HSEsol gives Pt3TeSSe4 in P3m1, trigonal (biaxially strained by +2% in the (0001) plane) a density of states within about 0.2 eV of the Fermi level of 0.219 states/eV per atom.